DFT results

amorphous InGaZnO4 (cooled at 270 K/ps), O atom (neighbours Zn at 1.89 Å (which has 4 O), Zn at 2.00 Å (4 O), Zn at 2.02 Å (4 O), In at 2.23 Å (6 O)), defect-free, quenched sample 1, 1 eV broadening, energy scale calibrated to ZnO's measured peak
functional: r2SCAN with a full core hole
remark: not checked against measurements; a learned potential made the glass
O K-edge absorption cross section at the 1st of 3 peaks: 1.08 Mb
absolute height of the 2nd of 3 peaks in the oxygen K-edge absorption spectrum: 0.67 Mb
O K-edge XAS peak height (absolute cross section, 3rd of 3 peaks): 0.40 Mb